zincblende Ge0.5Si0.5, Ta(Si), chemically ordered cell, net defect charge +1, Ta relaxes to a quasi-interstitial position next to its vacated site by DFT (PBEsol) (remark: from a small supercell, whose images affect the defect strongly; the force constants are rough) -> stretching force constant between Ta and Si (the nearest Si among the neighbors of Ta and of its starting site) 8.6 eV/Å², stretching force constant between Ta and Si (the 2nd to 3rd nearest Si among the neighbors of Ta and of its starting site) 6.2 eV/Å², stretching force constant between Ta and Ge (the 2 nearest Ge among the neighbors of Ta and of its starting site) 5.7 eV/Å², stretching force constant between Ta and Ge (the 3rd nearest Ge among the neighbors of Ta and of its starting site) 5.7 eV/Å², stretching force constant between Ta and Ge (the 4th to 6th nearest Ge among the neighbors of Ta and of its starting site) 2.0 eV/Å², stretching force constant between Ta and Ge (the 7th nearest Ge among the neighbors of Ta and of its starting site) 0.4 eV/Å²